First-principles data

beta-lanthanum scandium borate by DFT-r2SCAN -> field gradient Vzz (La) -29.4 ×10²¹ V/m², field gradient's asymmetry (La) 0.00, quadrupole coupling size (La) 146 MHz, highest NQR line (La) 31.4 MHz, field gradient Vzz (Sc) -4.77 ×10²¹ V/m², field gradient's asymmetry (Sc) 0.37
tetragonal Ga3Ir4Mn in I4/mmm by DFT-r2SCAN -> magnetic moment 0.6 μB per atom
triclinic C12H14Cl2N2OS in P-1 by r2SCAN+rVV10 shifted to the HSE06 gap -> refractive index at 589 nm (at 40° from a) 1.65, refractive index at 589 nm (at 17° from c) 1.87, refractive index at 589 nm (at 33° from b) 1.93
monoclinic IrCuCsBr6 in C2 by r2SCAN+rVV10 -> volume 33 Å³ per atom
Cs4Rb3NaBr8 in R-3m by r2SCAN+rVV10 -> field gradient Vzz (Rb) 1.89 ×10²¹ V/m², field gradient's asymmetry (Rb) 0.65, quadrupole coupling size (Rb) 6.10 MHz, highest NQR line (Rb) 3.25 MHz, field gradient Vzz (Na) 0.085 ×10²¹ V/m², field gradient's asymmetry (Na) 0.00
KNa2BS3 in Pmmn by r2SCAN+rVV10 -> electron effective mass 1.50 electron masses
ScAuGe in P63mc by DFT-r2SCAN -> mean Bader charge (Sc) 1.63 e, mean Bader charge (Au) -1.26 e, mean Bader charge (Ge) -0.37 e
rhombohedral SnHgCl2 in R-3m by r2SCAN+rVV10 -> band centre from the valence band top (filled shells, Cl 3p) -3.56 eV